First-principles data

formula & space group & system & functional & remark & result \\
\hline
CuPdS$_2$ & Pmna & temperature: 300 & GGA-PBEsol & without scattering by electrons; metallic, and in good metals electrons carry most of the heat; the lattice part leaves out scattering by electrons, so may be too high & lattice thermal conductivity in its best direction at 300 K by the Boltzmann equation in PBEsol 16.35 W/(m K); mean lattice thermal conductivity with one isotope of each element at 300 K by the Boltzmann equation in PBEsol 14.00 W/(m K); lattice thermal conductivity along a at 300 K by the Boltzmann equation in PBEsol 11.73 W/(m K); lattice thermal conductivity along b at 300 K by the Boltzmann equation in PBEsol 13.03 W/(m K); lattice thermal conductivity along c at 300 K by the Boltzmann equation in PBEsol 16.35 W/(m K) \\
Ag$_2$Ga$_2$Te$_3$S & C2 & temperature: 300 & GGA-PBEsol & - & lattice thermal conductivity in its best direction at 300 K by the Boltzmann equation in PBEsol 1.39 W/(m K); mean lattice thermal conductivity with one isotope of each element at 300 K by the Boltzmann equation in PBEsol 1.26 W/(m K); share of the heat-carrying phonons' scattering that is by four-phonon collisions at 300 K by the Boltzmann equation in PBEsol 23.1 %; free path beyond which half of the heat is carried at 300 K by the Boltzmann equation in PBEsol 29.0 nm; lattice thermal conductivity along a at 300 K by the Boltzmann equation in PBEsol 1.29 W/(m K); lattice thermal conductivity along b at 300 K by the Boltzmann equation in PBEsol 1.39 W/(m K) \\
Ba$_5$Al$_6$O$_{14}$ & Cmc2$_1$ & temperature: 300 & GGA-PBEsol & - & lattice thermal conductivity in its best direction at 300 K by the Boltzmann equation in PBEsol 2.88 W/(m K); mean lattice thermal conductivity with one isotope of each element at 300 K by the Boltzmann equation in PBEsol 2.51 W/(m K); share of the heat-carrying phonons' scattering that is by four-phonon collisions at 300 K by the Boltzmann equation in PBEsol 8.6 %; free path beyond which half of the heat is carried at 300 K by the Boltzmann equation in PBEsol 45.4 nm; lattice thermal conductivity along a at 300 K by the Boltzmann equation in PBEsol 2.53 W/(m K); lattice thermal conductivity along b at 300 K by the Boltzmann equation in PBEsol 2.88 W/(m K) \\
In$_7$Te$_{10}$ & R32 & temperature: 300, grain: 50 & GGA-PBEsol & - & lattice thermal conductivity in its best direction at 300 K by the Boltzmann equation in PBEsol 0.37 W/(m K); mean lattice thermal conductivity with one isotope of each element at 300 K by the Boltzmann equation in PBEsol 0.29 W/(m K); share of the heat-carrying phonons' scattering that is by four-phonon collisions at 300 K by the Boltzmann equation in PBEsol 35.0 %; free path beyond which half of the heat is carried at 300 K by the Boltzmann equation in PBEsol 31.7 nm; lattice thermal conductivity along a at 300 K by the Boltzmann equation in PBEsol 0.25 W/(m K); lattice thermal conductivity along b at 300 K by the Boltzmann equation in PBEsol 0.25 W/(m K) \\